We ran DFT-r2SCAN on WMnPbO6 (P312) (moments aligned in the same direction) and found that its largest on-site spin moment is 2.818 Bohr magnetons.
We ran LAK on NiRuMoW (Pmm2) and found that its density of states within about 0.2 eV of the Fermi energy is 0.916 states/eV per atom and its avg. Fermi velocity vF is 3.492 10⁵ m/s.
When Zn3BeTe4 (P-4m2) is calculated with B3LYP, the calculated VBM–CBM gap is 2.89 eV.
We ran DFT-HSE06 on TlSiP (R3m) and found that its calculated direct band gap is 0.465 eV and its mh* (harmonic average over directions) is 0.107 m0.
We ran MACE-MPA-0 (machine-learned potential) on RhBaSbO6 (P-31c) and found that its minimum optical phonon frequency ω_min at the Γ point (imaginary modes negative) is 46.95 cm⁻¹.
We ran DFT-PBEsol on La2Mn4RhB4 (Fmmm) and found that its total magnetic moment per atom is 0.53 Bohr magnetons per atom.
When SnNbHfS6 (P-31m) is calculated with DFT (LDA), the density of states within about 0.4 eV of the Fermi energy is 0.362 states/eV per atom.
When ordered PbSe0.625S0.125Te0.25 (F222) is calculated with DFT-PBEsol, the enthalpy of formation is -0.47 eV atom⁻¹.
We ran r²SCAN+D3(BJ) on SnZrHf2S8 (P1) and found that its enthalpy of formation is -1.51 eV atom⁻¹.
We ran DFT-PBEsol on ordered Mg0.5Hg0.5S0.75Te0.25 (Pmmm) and found that its volume is 21.2 Å^3/atom.
We ran DFT-r2SCAN on MoTaTi2C3 (P-1) (+0.5% (010) biaxial strain) and found that its volume is 11.8 Å^3/atom.
We ran DFT-r2SCAN on Fe2Sr2NaN3 (C2/c) (uniaxial strain ∥ [100]: -4.5%) and found that its volume is 16.1 Å^3/atom.